Compound & Space group & Case & Method & Remark & Result \\
\hline
Au5SiSb & P4/mmm & - & DFT (LDA) & - & formation energy -0.01 eV per atom \\
MgTaRh2 & Fm-3m & - & BEEF-vdW & - & formation energy -0.55 eV per atom \\
Sr3OSe2 & P-3m1 & - & DFT (r2SCAN) & without LO-TO splitting & highest zone-center phonon 300 cm⁻¹ \\
potassium copper arsenide (KCu2As2) & I4/mmm & - & hybrid DFT (HSE06) & - & formation energy -0.25 eV per atom \\
In4NAs3 & Pmm2 & - & PET-OMAD-S (machine-learned potential) & - & formation energy -0.05 eV per atom \\
ordered AlP0.2Sb0.8 & R3m & at p = 3 GPa & DFT (r2SCAN) & - & volume 26.4 Å³ per atom \\
CsRbH2I4 & I422 & - & PET-MAD-S 1.6 (machine-learned potential) & - & elastic constant C44 4.91 GPa; Poisson's ratio (Hill average) 0.256; longitudinal speed of sound in a polycrystal 2.086 km/s; transverse speed of sound in a polycrystal 1.195 km/s; elastic Debye temperature 115.5 K \\
Al2PAs & P3m1 & - & hybrid DFT (HSE06) & - & computed band gap 2.42 eV \\
quaternary Heusler MnCoNiSn & - & (001) plane strained biaxially by +1%, remaining dimensions unchanged & DFT-PBEsol & - & density of states within about 0.2 eV of the Fermi level 0.873 states/eV per atom; mean Fermi velocity 3.203 10⁵ m/s; spin polarisation near the Fermi level -45.46 %; largest spin moment on one atom 3.427 μB; energy relative to the unstrained cell 2.664 meV/atom; mean in-plane stress, positive in tension 3.120 GPa \\
Lu2PdAg & P4/mmm & +1.5% uniaxial strain along [110] & DFT-PBEsol & without LO-TO splitting & highest zone-center phonon 129 cm⁻¹ \\
Ca4Cu3AuGa2 intermetallic & Cm & - & BEEF-vdW & - & volume 22.3 Å³ per atom \\
Ti6Ru2ZnCd3 intermetallic & I4mm & - & DFT (r2SCAN) & - & longitudinal speed of sound in a polycrystal 5.237 km/s; transverse speed of sound in a polycrystal 2.681 km/s; elastic Debye temperature 350.5 K \\